Simulation summary

DFT (PBEsol) gives cadmium(II) fluoride (space group P4₂/mnm) ((001) plane strained biaxially by -2.4%) an ε⊥ (normal to the (001) plane) of 2.472 %.